According to LAK on r²SCAN geometries, an O atom (bonded to 1 In, 2 Ga and 1 Zn; to 1 In and 2 Ga without the defect; 2.77 Å from the defect) at an O vacancy holding two H (charge +2; as one H on metal and a hydroxyl; the missing O was bonded to 2 In, 1 Ga and 1 Zn; nearest metals Zn at 2.0 Å, Ga at 2.1 Å, In at 2.6 Å, In at 2.7 Å and Ga at 3.3 Å) in amorphous InGaZnO4 of low density (4.75 g/cm³) (remark: such values missed their lab check; a learned potential made the glass) has a nuclear quadrupole coupling constant C_Q of ¹⁷O of 3.18 MHz.